Computed values

r²SCAN+rVV10 gives hexagonal Ba₄OI₃Cl₃ in P6₃mc a minimum optical phonon frequency at q = 0 of 31 cm^-1, a wavenumber of the highest vibrational mode at the Brillouin zone center with TO–LO splitting of 344 cm^-1 and a mean infrared-active phonon frequency of 97 cm^-1.
r²SCAN+rVV10 gives rhombohedral NaMgCl₃ in R3c a minimum optical phonon frequency at q = 0 of 92 cm^-1, a wavenumber of the highest vibrational mode at the Brillouin zone center with TO–LO splitting of 353 cm^-1 and a mean infrared-active phonon frequency of 170 cm^-1.
r²SCAN+rVV10 gives rhombohedral perovskite CsGeCl₃ a minimum optical phonon frequency at q = 0 of 48 cm^-1, a wavenumber of the highest vibrational mode at the Brillouin zone center with TO–LO splitting of 293 cm^-1 and a mean infrared-active phonon frequency of 71 cm^-1.
r²SCAN+rVV10 gives chalcopyrite ZnSnAs2 in I-42d a minimum optical phonon frequency at q = 0 of 63 cm^-1 and a wavenumber of the highest vibrational mode at the Brillouin zone center with TO–LO splitting of 252 cm^-1.
r²SCAN+D4 predicts that P2Se2S in P1 has a minimum optical phonon frequency at q = 0 of 41 cm^-1 and a wavenumber of the highest vibrational mode at the Brillouin zone center with TO–LO splitting of 468 cm^-1.
r²SCAN+rVV10 predicts that monoclinic NaBP₂O₇ in P2/c has a minimum optical phonon frequency at q = 0 of -35 cm^-1 and a wavenumber of the highest vibrational mode at the Brillouin zone center with TO–LO splitting of 1325 cm^-1.
r²SCAN+rVV10 predicts that trigonal Cs₂TeO₃ in P321 has a minimum optical phonon frequency at q = 0 of 48 cm^-1 and a wavenumber of the highest vibrational mode at the Brillouin zone center with TO–LO splitting of 768 cm^-1.
r²SCAN+rVV10 predicts that tetragonal Tl₂Pb₅F₁₂ in I4/mmm has a minimum optical phonon frequency at q = 0 of 26 cm^-1, a wavenumber of the highest vibrational mode at the Brillouin zone center with TO–LO splitting of 335 cm^-1 and a minimum eigenvalue of the static dielectric tensor of 18.18.
r²SCAN+rVV10 gives cubic Ga₄SiS₄ in Pa3̄ a minimum optical phonon frequency at q = 0 of 69 cm^-1, a wavenumber of the highest vibrational mode at the Brillouin zone center with TO–LO splitting of 395 cm^-1 and a polar coupling factor 1/ε(∞) − 1/ε(0) of 0.0430.
r²SCAN+rVV10 predicts that tetragonal BaMg₂F₆ in P4/mmm has a minimum optical phonon frequency at q = 0 of 132 cm^-1 and a wavenumber of the highest vibrational mode at the Brillouin zone center with TO–LO splitting of 580 cm^-1.
r²SCAN+rVV10 predicts that triclinic KNaBe₂F₆ in P1 has a minimum optical phonon frequency at q = 0 of 50 cm^-1 and a wavenumber of the highest vibrational mode at the Brillouin zone center with TO–LO splitting of 1027 cm^-1.
r²SCAN+rVV10 gives tetragonal KMgP in P4/nmm a minimum optical phonon frequency at q = 0 of 110 cm^-1, a wavenumber of the highest vibrational mode at the Brillouin zone center with TO–LO splitting of 368 cm^-1 and a mean infrared-active phonon frequency of 175 cm^-1.
r²SCAN+rVV10 gives monoclinic RbB₂F₇ in C2 a minimum optical phonon frequency at q = 0 of -36 cm^-1 and a wavenumber of the highest vibrational mode at the Brillouin zone center with TO–LO splitting of 1309 cm^-1.
r²SCAN+rVV10 gives tetragonal Rb₂TeBr₄ in P4/mmm a minimum optical phonon frequency at q = 0 of 47 cm^-1 and a wavenumber of the highest vibrational mode at the Brillouin zone center with TO–LO splitting of 196 cm^-1.
r²SCAN+rVV10 predicts that kalsilite (KAlSiO₄) in P6₃ has a minimum optical phonon frequency at q = 0 of 58 cm^-1 and a wavenumber of the highest vibrational mode at the Brillouin zone center with TO–LO splitting of 1137 cm^-1.
r²SCAN+rVV10 predicts that monoclinic LuTiO₃I in C2/m has a minimum optical phonon frequency at q = 0 of 52 cm^-1, a wavenumber of the highest vibrational mode at the Brillouin zone center with TO–LO splitting of 828 cm^-1 and a minimum eigenvalue of the static dielectric tensor of 6.91.
r²SCAN+rVV10 predicts that orthorhombic RbLuHgSe₃ in Cmcm has a minimum optical phonon frequency at q = 0 of 33 cm^-1 and a wavenumber of the highest vibrational mode at the Brillouin zone center with TO–LO splitting of 212 cm^-1.
r²SCAN+rVV10 gives trigonal K₂Mg₂Si₂O₇ in P3̄1m a minimum optical phonon frequency at q = 0 of 141 cm^-1 and a wavenumber of the highest vibrational mode at the Brillouin zone center with TO–LO splitting of 1022 cm^-1.
r²SCAN+rVV10 gives tetragonal NaInTe₂ in I4/mcm a minimum optical phonon frequency at q = 0 of 48 cm^-1 and a wavenumber of the highest vibrational mode at the Brillouin zone center with TO–LO splitting of 194 cm^-1.
r2SCAN predicts that tetragonal Na₂Sr₂Hg in I4/mmm has a minimum optical phonon frequency at q = 0 of 59 cm^-1 and a maximum zone-center phonon frequency without the nonanalytic correction of 131 cm^-1.
r²SCAN+rVV10 predicts that orthorhombic K₂SiP₂ in Ibam has a minimum optical phonon frequency at q = 0 of 89 cm^-1 and a wavenumber of the highest vibrational mode at the Brillouin zone center with TO–LO splitting of 496 cm^-1.
r²SCAN+rVV10 gives monoclinic KB₂PO₆ in Cc a minimum optical phonon frequency at q = 0 of 62 cm^-1 and a wavenumber of the highest vibrational mode at the Brillouin zone center with TO–LO splitting of 1464 cm^-1.
r²SCAN+rVV10 gives monoclinic LaBiOS₂ in P2₁/m a minimum optical phonon frequency at q = 0 of 31 cm^-1, a wavenumber of the highest vibrational mode at the Brillouin zone center with TO–LO splitting of 546 cm^-1 and a mean infrared-active phonon frequency of 73 cm^-1.
r²SCAN+rVV10 predicts that monoclinic SbAsO₄ in P2₁/m has a minimum optical phonon frequency at q = 0 of 40 cm^-1 and a wavenumber of the highest vibrational mode at the Brillouin zone center with TO–LO splitting of 944 cm^-1.